Computed values

amorphous SiO2 with 4.1 F per nm², C atom (in C2H4O; bonded to 3 H and C) of reacted MeCHO (inserted into a surface Si-O bond), coverage 0.69 per nm² / HSE06 ΔSCF on r2SCAN+rVV10 geometries (remark: its lab check passed, but had no case like this; one small patch, and a learned potential made the glass; the surface is metastable, as it has a lower form; other products may be lower) / C 1s binding energy (referenced to the vacuum level of the adsorbate-free surface, calibrated to one measured line): 290.65 eV